When Fe2Co5Si(100) (space group Pbam) (9.6 Å thick) is calculated with PBEsol, the density of electronic states g(E) within roughly 0.2 eV on either side of the Fermi level is 0.855 states/eV per atom, the spin polarisation near the Fermi level is -30.08 % and the highest spin moment of any atom is 2.937 μ_B.

We ran PET-OMat-S (machine-learned potential) on Ti3CuZn2 (space group P4/mmm) and found that its wavenumber of the lowest-lying optical phonon at the Brillouin zone centre (negative if imaginary) is 101.3 1/cm.

When Co at the Ir position (Co_Ir) in Mg3Y3Ir2Al (space group P31m) (sublattice concentration 1/6) is calculated with r2SCAN, the ΔE_sub is 2.28 eV.

We ran r2SCAN on InGaNAs (space group Pmc2_1) and found that its volume is 18.7 Å^3/atom.

We ran HSEsol+SOC on an isolated sheet of HfSn3S4Se4 (space group Cm) (thickness 1 layer) and found that its computed E_g is 1.01 eV.

When Fe at the Cu position (Fe_Cu) in YZrCu4Si4 (space group P4/mmm) (12.5% Fe doping) is calculated with PBEsol (remark: doubtful), the net μ_spin per cell is 1.509 μ_B.

We ran HSE06 on BaPb3V2O8 (space group Amm2) (remark: doubtful: it includes the strain energy of another functional's geometry) and found that its formation energy is -1.93 eV per atom.

We ran r2SCAN+SOC on MgZrRh(010) (space group Pnma) (9.4 Å thick) and found that its electron work function is 3.88 eV.

When Y2ScZn(110) (space group P4mm) (4.8 Å thick) is calculated with r2SCAN+SOC, the electron work function is 3.07 eV.

We ran HSE12s on Na at the Ca position (Na_Ca) in CaYSe2 (space group P4/mmm) (sublattice concentration 1/8) and found that its density of electronic states g(E) within roughly 0.4 eV on either side of the Fermi level is 0.244 states/eV per atom.

We ran MACE-MPA-0 (machine-learned potential) on YCu2O4 (space group I41/a) and found that its C44 is 50.46 GPa, its highest zone-center phonon frequency of the computed cell is 560.9 1/cm, its ν_H is 0.340, its longitudinal wave speed c_L in a polycrystal is 6.095 km/s, its isotropic aggregate V_S is 3.000 km/s and its Debye temperature from elastic wave velocities is 447.5 K.

When MgCo5Ga4 (space group P4/mmm) is calculated with GAM, the density of electronic states g(E) within roughly 0.2 eV on either side of the Fermi level is 0.413 states/eV per atom.

We ran sX-LDA on Te at the Sb position (Te_Sb) in Ca4Sb2S (space group I-42d) (sublattice concentration 1/8) and found that its computed largest E_g near the Fermi energy is 0.705 eV, its computed electronic gap between occupied and empty levels is 0.134 eV, its net μ_spin per cell is 1 μ_B and its highest spin moment of any atom is 0.046 μ_B.

When the (110) surface of Sc2RuNi (space group P4/mmm) (9.0 Å film) is calculated with HSE06, the electron work function is 3.91 eV.

We ran r2SCAN on Cd2OSe (space group I-42d) and found that its ρ_calc is 6.103 g/cc, its avg. NN distance r_NN is 2.328 Å, its lattice parameter a is 5.624 Å, its length of lattice vector c is 11.01 Å and its average bond length from Se to its 4 closest atoms is 2.655 Å.

When BaSc2As2(101) (space group I4/mmm) (12.5 Å thick) is calculated with vdW-DF-cx, the electron work function is 2.85 eV.

When Sc5C (space group R-3m) is calculated with MACE-MPA-0 (machine-learned potential), the volume is 21.2 Å^3/atom.

We ran HSE12 on Nb6Mo5Rh(001) (space group Immm) (13.5 Å thick) (remark: doubtful: it includes the strain energy of another functional's geometry) and found that its specific surface energy is 3.22 J m-2.

When FeCo2Pt3 (space group Cm) is calculated with SevenNet-l3i5 (machine-learned potential), the volume is 13.5 Å^3/atom.

We ran PBEsol on a neutral As vacancy (V_As) (site 2 of 5) in Ga6As5Sb (space group P3m1) (36-atom supercell) (remark: doubtful) and found that its net μ_spin per cell is 0.241 μ_B and its highest spin moment of any atom is 0.030 μ_B.

When N at the Se position (N_Se) in stannite copper cadmium germanium selenide (sublattice concentration 1/16) is calculated with PBEsol+D3(BJ), the computed electronic gap between occupied and empty levels is 0.000 eV.

When CsSrBi (space group P4/nmm) is calculated with RS-DDH, the computed largest E_g near the Fermi energy is 1.497 eV and the computed electronic gap between occupied and empty levels is 1.497 eV.

We ran r2SCAN on N substituting for O (site 2 of 4) in TeSO4 (space group Cc) (1 in 16) (remark: doubtful) and found that its computed largest E_g near the Fermi energy is 1.670 eV.

We ran HSE12s+SOC on ordered ZnS0.75Te0.25(11-20) (space group R3m) (7.8 Å thick) and found that its electron affinity is 3.23 eV.